Calculated properties

compound & symmetry & system & theory & remark & electron band mass [m0] \\
\hline
ordered In0.5Ga0.5Se & P42/m, No. 84 & - & PBEsol & - & 0.28 \\
CdGeSe4Zn & I-4, No. 82 & (001) biaxial strain, ε = -1.5% & HSE06 & - & 0.17 \\
AlInSe6Zn3 & R3, No. 146 & - & MVS & - & 0.22 \\
BaO3Zn2 & Immm, No. 71 & - & PBEsol & - & 0.29 \\
CaO3Zn2 & Pmmn, No. 59 & - & PBEsol & - & 0.29 \\
BGaP2 & P-4m2, No. 115 & - & TASK & - & 0.25 \\
C6H5BrN2 & P-1, No. 2 & external pressure of 4 GPa & EV93 & doubtful & 2.08 \\
Ba4Hf3O10 & I4/mmm, No. 139 & - & PBEsol & - & 0.49 \\
GeInN3Zn & Cc, No. 9 & - & r2SCAN & - & 0.14 \\
Bi2GaS6Sb & R3m, No. 160 & external pressure of 3 GPa & BEEF-vdW & - & 0.26 \\
AgCs4Li3Te8Ti2 & C2, No. 5 & (001) biaxial strain, ε = +1% & PBEsol & - & 1.87 \\
InSiTe3 & - & two-dimensional crystal, biaxial in-plane strain ε = +1.5% & PBEsol & - & 0.31 \\